Calculated properties

Task: estimate the r²SCAN result for TaNbS (space group P4/nmm).
Answer: current spin polarisation (positive for majority spin) 0.0 %, minimum directional plasma frequency 2.19 eV, highest Drude plasma frequency along any direction 3.65 eV, bulk resistivity times mean free path, ρ$_{0λ}$ 19.9 10⁻¹⁶ Ω m², minimum ρλ over the transport axes 15.9 10⁻¹⁶ Ω m² and product of bulk resistivity and mean free path along the least favourable axis 39.5 10⁻¹⁶ Ω m²

Q: What does r2SCAN+rVV10 give for monoclinic PdNb$_2$S$_6$ (space group C2/m, no. 12)?
A: The current spin polarisation (positive for majority spin) is 0.0 %, the root mean square Fermi velocity is 3.59 10⁵ m/s, the minimum directional plasma frequency is 0.24 eV, the bulk resistivity times mean free path, ρ$_{0λ}$ is 71.2 10⁻¹⁶ Ω m², the minimum ρλ over the transport axes is 28.3 10⁻¹⁶ Ω m² and the maximum Drude plasma frequency is 2.67 eV.

Q: What does r²SCAN give for tetragonal Mo$_5$Ge$_3$ (space group I4/mcm, no. 140)?
A: The current spin polarisation (positive for majority spin) is 0.0 %, the minimum directional plasma frequency is 3.02 eV, the highest Drude plasma frequency along any direction is 3.43 eV, the bulk resistivity times mean free path, ρ$_{0λ}$ is 17.0 10⁻¹⁶ Ω m², the minimum ρλ over the transport axes is 14.3 10⁻¹⁶ Ω m² and the product of bulk resistivity and mean free path along the least favourable axis is 18.8 10⁻¹⁶ Ω m².

Task: estimate the r²SCAN result for trigonal Ni$_2$Al (space group P-3m1, no. 164).
Answer: current spin polarisation (positive for majority spin) 0.0 %, minimum directional plasma frequency 5.40 eV, highest Drude plasma frequency along any direction 5.70 eV, ⟨ρλ⟩ 8.3 10⁻¹⁶ Ω m², minimum ρλ over the transport axes 7.7 10⁻¹⁶ Ω m² and product of bulk resistivity and mean free path along the least favourable axis 8.5 10⁻¹⁶ Ω m²

Q: What does r²SCAN give for Ba6AlSi5 (space group Amm2)?
A: The current spin polarisation (positive for majority spin) is 0.0 %, the minimum directional plasma frequency is 0.71 eV, the highest Drude plasma frequency along any direction is 2.77 eV, the bulk resistivity times mean free path, ρ$_{0λ}$ is 49.7 10⁻¹⁶ Ω m², the minimum ρλ over the transport axes is 28.0 10⁻¹⁶ Ω m² and the product of bulk resistivity and mean free path along the least favourable axis is 249.1 10⁻¹⁶ Ω m².

Q: What does r²SCAN give for tetragonal ordered FeGa$_{0.5}$Al$_{0.5}$ (space group I4/mmm, no. 139)?
A: The current spin polarisation (positive for majority spin) is 0.0 %, the minimum directional plasma frequency is 2.99 eV, the highest Drude plasma frequency along any direction is 3.17 eV, the bulk resistivity times mean free path, ρ$_{0λ}$ is 24.9 10⁻¹⁶ Ω m², the minimum ρλ over the transport axes is 22.7 10⁻¹⁶ Ω m² and the product of bulk resistivity and mean free path along the least favourable axis is 31.2 10⁻¹⁶ Ω m².

Q: What does r2SCAN+rVV10 give for SrNiPdAs2 (space group I4/mmm)?
A: The current spin polarisation (positive for majority spin) is 0.0 %, the root mean square Fermi velocity is 4.68 10⁵ m/s, the minimum directional plasma frequency is 1.97 eV, the bulk resistivity times mean free path, ρ$_{0λ}$ is 19.5 10⁻¹⁶ Ω m², the minimum ρλ over the transport axes is 14.5 10⁻¹⁶ Ω m² and the product of bulk resistivity and mean free path along the least favourable axis is 60.8 10⁻¹⁶ Ω m².

Task: estimate the r²SCAN result for MgGa2 (space group P63/mmc).
Answer: current spin polarisation (positive for majority spin) 0.0 %

Task: estimate the r²SCAN result for rhombohedral Pd$_3$TlPbS$_2$ (space group R-3m, no. 166).
Answer: current spin polarisation (positive for majority spin) 0.0 %, minimum directional plasma frequency 2.97 eV, highest Drude plasma frequency along any direction 3.22 eV, bulk resistivity times mean free path, ρ$_{0λ}$ 20.1 10⁻¹⁶ Ω m², minimum ρλ over the transport axes 19.6 10⁻¹⁶ Ω m² and product of bulk resistivity and mean free path along the least favourable axis 21.0 10⁻¹⁶ Ω m²

Task: estimate the r²SCAN result for tetragonal FeOsIr$_4$ (space group P4/mmm, no. 123).
Answer: current spin polarisation (positive for majority spin) 0.0 %, minimum directional plasma frequency 4.20 eV, highest Drude plasma frequency along any direction 6.33 eV, bulk resistivity times mean free path, ρ$_{0λ}$ 7.9 10⁻¹⁶ Ω m², minimum ρλ over the transport axes 6.5 10⁻¹⁶ Ω m² and product of bulk resistivity and mean free path along the least favourable axis 13.6 10⁻¹⁶ Ω m²

Q: What does GGA-PBEsol give for hexagonal Hf$_3$AsSe$_3$ (space group P6$_3$/m, no. 176)?
A: The current spin polarisation (positive for majority spin) is 0.0 % and the ω$_p$,max/ω$_p$,min is 1.48.

Task: estimate the r2SCAN+rVV10 result for tetragonal Ti$_5$CuSb$_2$ (space group I4/mcm, no. 140).
Answer: current spin polarisation (positive for majority spin) 0.0 %, root mean square Fermi velocity 2.11 10⁵ m/s, minimum directional plasma frequency 1.97 eV, bulk resistivity times mean free path, ρ$_{0λ}$ 19.6 10⁻¹⁶ Ω m², minimum ρλ over the transport axes 12.9 10⁻¹⁶ Ω m² and product of bulk resistivity and mean free path along the least favourable axis 26.4 10⁻¹⁶ Ω m²